Simulation summary

formula; case; functional; remark; Pb 4f core-level binding energy shift relative to substitutional Pb on the Ga site in charge state +1 [eV]
gallium(III) nitride; Pb_Ga center, charge -1, atom: Pb with 4 N at 2.33 to 2.41 Å, part of the defect; HSE06 ΔSCF on r2SCAN geometries; "such values missed their lab check, which had only other elements; the frozen core may make Pb's shifts too large"; -2.26